DFT results

We ran PBEsol on a (11-20)-oriented U2SbN2 surface (space group P-3m1, trigonal) (slab thickness = 7.6 Å) and found that its density of states within about 0.2 eV of the Fermi level is 1.860 states/eV per atom, its spin polarisation near the Fermi level is 83.67 % and its largest spin moment on one atom is 1.151 μB. When a neutral H interstitial in GaAl6P4As3 (space group R3m) (42-atom cell, from the pure elements) is calculated with LDA (remark: doubtful: it includes the strain energy of another functional's geometry), the formation energy is 1.41 eV. When a (110)-oriented NiFe surface (space group I4_1/amd, tetragonal) (slab thickness = 9.9 Å) is calculated with BEEF-vdW, the work function is 4.33 eV. We ran PBEsol on Hf_Te× (next to 1 Hf and 2 Zr) in a sheet of HfZrS2Te2 (36-site supercell) and found that its computed gap between filled and empty levels is 0.000 eV. We ran PBEsol on HoNiGe2 (space group Cmcm, orthorhombic) and found that its volume is 17.3 Å³/atom. We ran LDA on Bi5SbS3Te6 (space group Cm, monoclinic) and found that its formation energy is -0.21 eV/atom. We ran LC-ωPBE on a neutral Cu interstitial in RbGaF3 (space group P1) (30-atom cell) (remark: doubtful) and found that its computed widest gap near the Fermi level is 6.700 eV. When MgSc4Al5 (space group P4/mmm, tetragonal) is calculated with PET-OMAD-S (machine-learned potential), the volume is 18.8 Å³/atom. When a (10-11)-oriented Ag7Cu2 surface (space group R-3, rhombohedral) (slab thickness = 8.3 Å) is calculated with r²SCAN, the mean distance to the nearest neighbour is 2.641 Å, the distance between the film's outermost nuclei is 7.825 Å and the shortest distance between two atoms is 2.460 Å. When a (100)-oriented NiGaO3 surface (space group R-3, rhombohedral) (slab thickness = 8.2 Å) is calculated with HSE03, the net magnetic moment is 0.20 μB/atom. We ran HSE12s+SOC on a (100)-oriented InSn3Bi surface (space group P2_1/m, monoclinic) (slab thickness = 7.7 Å) and found that its work function is 3.80 eV. We ran MACE-MPA-0 (machine-learned potential) on Ca2Pb2TeS3 (space group I4/mmm, tetragonal) and found that its shear modulus (Hill average) is 19.84 GPa, its Young's modulus (Hill average) is 52.51 GPa, its highest zone-centre vibration of the computed cell is 222.0 cm⁻¹, its energy of mixing from CaPbTe2 and CaPbS2 in the P4/mmm structure is 61.27 meV/atom, its Poisson's ratio (Hill average) is 0.323 and its longitudinal speed of sound in a polycrystal is 3.767 km/s. We ran SG4 on La5ZnPb3 (space group P63/mcm) and found that its density of states within about 0.4 eV of the Fermi level is 1.137 states/eV per atom. We ran PET-OMAD-S (machine-learned potential) on Sn3Ge5C2 (space group Imm2, orthorhombic) and found that its elastic Debye temperature is 272.9 K. We ran CAM-B3LYP on V_Se× in CsLiSeO4 (space group F-43m, cubic) (56-site supercell) (remark: doubtful: the cell's symmetry or starting geometry may have kept it from a lower structure) and found that its computed widest gap near the Fermi level is 6.455 eV, its computed gap between filled and empty levels is 6.455 eV, its net spin moment of the cell is 6 μB and its largest spin moment on one atom is 1.289 μB. We ran HSE06 on As_Al× in InAlAsSb (space group Pmn2_1, orthorhombic) (32-atom supercell, elemental reference states) (remark: doubtful: it includes the strain energy of another functional's geometry) and found that its formation energy is 2.06 eV.